Simulation summary

At the r²SCAN level, BeAlBO4 (Pnma) shows a calculated E_gap of 8.26 eV. At the r²SCAN+U level, Cd4Zn7CoMo12O48 (P1) shows a calculated E_gap of 3.35 eV. According to r²SCAN+rVV10, MoH2F8 (Cmc21) has a calculated E_gap of 3.98 eV. At the G0W0 with spin-orbit coupling level, CsBi2VO6 (P-1) shows a calculated E_gap of 3.93 eV. At the r²SCAN level, Y2MoN3 (Pmc2_1) shows a calculated E_gap of 0.00 eV. According to HSE06, NaLiLu2(NO3)8 (P1) has a calculated E_gap of 5.41 eV. At the HSE06 level, TlFeTe2 (I-4m2) shows a calculated E_gap of 0.64 eV. In the lab, TlFeTe2 (phase not stated) shows a band gap of 0.42 eV (electrical conductivity vs temperature). According to HSE06, Tl3Co(OH)12 (R-3) has a calculated E_gap of 2.88 eV. At the r²SCANh level, Be19B2C9 (R3m) shows a calculated E_gap of 1.26 eV. According to r²SCAN+U, BiFe2SbO8 (P2) has a calculated E_gap of 1.33 eV. At the r²SCANh level, KNa3(O2)4 (C2/m) shows a calculated E_gap of 1.78 eV. According to r²SCAN, Ca2CuFeO3S (P4/nmm) has a calculated E_gap of 1.07 eV. At the HSE06 level, PdTiO4 (Cmmm) shows a calculated E_gap of 1.30 eV. At the r²SCAN level, LuYMgSnO6 (P2_1) shows a calculated E_gap of 4.86 eV. According to r²SCAN+rVV10, SnMoN (Pmc2_1) has a calculated E_gap of 0.00 eV. According to r²SCAN+rVV10, Pb2F3 (P4/nmm) has a calculated E_gap of 0.00 eV.